Simulation summary

tetragonal Re2OsAl2 (I4/mmm, No. 139), (105) face by r2SCAN meta-GGA -> surface formation energy 2.7 J/m²
tetragonal W2CuGaAl4 (P-4m2, No. 115) by r2SCAN meta-GGA -> theoretical energy gap 0.0 eV
tetragonal CaPb4Te5 (I4/mmm, No. 139) by HSE06 hybrid DFT -> theoretical smallest direct gap 1.44 eV
tetragonal Fe2Co (I4/mmm, No. 139), (110) face by r2SCAN meta-GGA -> work function Φ 4.9 eV